Computed values

| Compound | Space group | Case | Method | Remark | Result |
|---|---|---|---|---|---|
| interstitial Ni in amorphous ZrO₂ | - | charge +3, Fermi level at mid-gap, mean over cells' lowest sites | r²SCAN+rVV10 on r²SCAN geometries | not checked against measurements; a learned potential made the glass | formation energy in the Ni-rich limit (bulk Ni reference) 1.22 eV; insertion energy relative to an isolated Ni atom -3.63 eV |
| hexagonal Zr (zirconium) | P6₃/mmc | B at an interstitial site, most stable site, B next to 6 Zr, B taken from α-rhombohedral B | r²SCAN | this method missed its lab check on heats of solution | E_sol (no ZPE) -0.63 eV |
| hexagonal Os (osmium) | P6₃/mmc | F–vacancy complex, F next to 3 Os, including the vacancy's formation, F taken from HF with release of H2 | RPBE on rescaled r²SCAN geometries | not checked against measurements | E_sol (no ZPE) 5.98 eV; ΔE_sol (with r2SCAN ZPE correction) 5.93 eV |
| hexagonal TaN (tantalum nitride) | P-6m2 | P at an interstitial site, most stable site, P takes a site of N and pushes that atom out, P next to 1 N and 6 Ta, host N displaced off the lattice sites, P taken from PH3 with release of H2 | r²SCAN+rVV10 on rescaled r²SCAN geometries | not checked against measurements; the small cell strains the interstitial, raising its energy | E_sol (no ZPE) 7.21 eV; ΔE_sol (with r2SCAN ZPE correction) 7.06 eV |
| trigonal Ta₂C (tantalum hemicarbide) | P-3m1 | F bound to the C vacancy, F next to 6 Ta, including the vacancy's formation, F taken from HF with release of H2, removed C referred to the pure element | r²SCAN+rVV10 on rescaled r²SCAN geometries | not checked against measurements | E_sol (no ZPE) 4.34 eV; ΔE_sol (with r2SCAN ZPE correction) 4.27 eV |
| an extra Rh atom in amorphous TiSi2O6 | - | charge -1, Fermi level at mid-gap, mean over cells' lowest sites | DD-PBE0 on r²SCAN geometries | not checked against measurements; a learned potential made the glass | insertion energy relative to an isolated Rh atom 0.31 eV |
| cubic WN (tungsten mononitride) | Pm-3m | Sn-for-N substitution | PBEsol on r²SCAN geometries | not checked against measurements | defect formation energy of dissolved Sn, chemical potentials set by bulk Sn and N₂ 6.11 eV |
| cubic NiSi₂ (nickel disilicide) | Fm-3m | H bound to the Si vacancy, H next to 1 Ni and 1 Si, including the vacancy's formation, H taken from H2 gas, removed Si referred to the pure element | RPBE on rescaled r²SCAN geometries | not checked against measurements | E_sol (no ZPE) 1.17 eV; ΔE_sol (with r2SCAN ZPE correction) 1.22 eV |
| orthorhombic RhSi (rhodium silicide) | Pnma | Cl bound to the Si vacancy, Cl next to 6 Rh and 2 Si, including the vacancy's formation, Cl taken from HCl with release of H2, removed Si referred to the pure element | RPBE on rescaled r²SCAN geometries | not checked against measurements | E_sol (no ZPE) 4.20 eV; ΔE_sol (with r2SCAN ZPE correction) 4.20 eV |
| hexagonal WC (tungsten carbide) | P-6m2 | Ir-for-W substitution, rich limits set by the pure elements or spontaneous vacancies, ignoring other compounds | RPBE on r²SCAN geometries | not checked against measurements | dissolution energy of Ir from bulk Ir (W-rich) 1.87 eV; dissolution energy of Ir from bulk Ir (C-rich) 1.47 eV |
| interstitial Ni in amorphous HfSiO₄ | - | charge 0, mean over cells' lowest sites | HSE06 on r²SCAN geometries | not checked against measurements; a learned potential made the glass | insertion energy relative to an isolated Ni atom -1.68 eV |
| Ta4N5 | I4/m | Zn on Ta's site, rich limits set by the pure elements or spontaneous vacancies, ignoring other compounds | optB86b-vdW on r²SCAN geometries | not checked against measurements | dissolution energy of Zn from bulk Zn (Ta-rich) 3.09 eV; dissolution energy of Zn from bulk Zn (N-rich) 0.53 eV |